{"compound": "potassium mercury selenide (K2Hg5Se6)", "space_group": "No. 1", "method": "r²SCAN", "r2SCAN-calculated ε_inf": 7.30}
{"compound": "copper gold iodide (CuAuI2)", "space_group": "No. 122", "method": "r²SCAN", "r2SCAN-calculated ε_inf": 7.33}
{"compound": "PbICl3", "space_group": "C2/m", "method": "r²SCAN", "r2SCAN-calculated ε_inf": 4.35}
{"compound": "CsB3O5", "space_group": "No. 19", "method": "r²SCAN", "r2SCAN-calculated ε_inf": 2.44}
{"compound": "LiBiO2", "space_group": "Pccm", "method": "r²SCAN", "r2SCAN-calculated ε_inf": 4.87}
{"compound": "barium lead sulfide (Ba3Pb5S8)", "space_group": "No. 25", "method": "r²SCAN", "r2SCAN-calculated ε_inf": 8.33}
{"compound": "Rb2(NO2)I", "space_group": "No. 8", "method": "r²SCAN", "r2SCAN-calculated ε_inf": 2.42}
{"compound": "NbNBr2", "space_group": "P21/m", "method": "r²SCAN", "r2SCAN-calculated ε_inf": 4.68}
{"compound": "beta-PbF2", "measured": "electronic permittivity = 2.9 (fluorite, approximate value)", "method": "r²SCAN", "r2SCAN-calculated ε_inf": 3.19}
{"compound": "K2Ti(BO3)2", "space_group": "No. 166", "method": "r²SCAN", "r2SCAN-calculated ε_inf": 3.48}
{"compound": "O3-LiCoO2", "method": "r²SCAN", "r2SCAN-calculated ε_inf": 6.00}
{"compound": "Lu2CI2", "space_group": "No. 166", "method": "r²SCAN", "r2SCAN-calculated ε_inf": 7.67}
{"compound": "Rb2(NO2)Cl", "space_group": "Amm2", "method": "r²SCAN", "r2SCAN-calculated ε_inf": 2.40}
{"compound": "KNO3", "space_group": "R3m", "method": "r²SCAN", "r2SCAN-calculated ε_inf": 2.14}
{"compound": "CaCN2", "space_group": "No. 166", "method": "r²SCAN", "r2SCAN-calculated ε_inf": 3.18}
{"compound": "CsIO3", "space_group": "Pmn21", "method": "r²SCAN", "r2SCAN-calculated ε_inf": 3.36}
{"compound": "potassium chloride (KCl3)", "space_group": "No. 12", "method": "r²SCAN", "r2SCAN-calculated ε_inf": 3.49}
{"compound": "Li3LaAs2", "space_group": "P-3m1", "method": "r²SCAN", "r2SCAN-calculated ε_inf": 10.75}
{"compound": "sodium zirconium manganese hydride (NaZrMnH6)", "space_group": "No. 186", "method": "r²SCAN", "r2SCAN-calculated ε_inf": 9.31}
{"compound": "potassium beryllium phosphide (K4BeP2)", "space_group": "No. 166", "method": "r²SCAN", "r2SCAN-calculated ε_inf": 3.98}
{"compound": "barium indium nitride (Ba3In2N4)", "space_group": "No. 52", "method": "r²SCAN", "r2SCAN-calculated ε_inf": 6.71}
{"compound": "cotunnite-type ZrO2", "space_group": "No. 62", "measured": "ZrO2 (phase not stated): electronic permittivity = 4.8 (refractive index squared)", "method": "r²SCAN", "r2SCAN-calculated ε_inf": 5.77}
{"compound": "TlSbF6", "space_group": "No. 148", "method": "r²SCAN", "r2SCAN-calculated ε_inf": 2.51}
{"compound": "Li4TiGeO6", "space_group": "Cm", "method": "r²SCAN", "r2SCAN-calculated ε_inf": 3.04}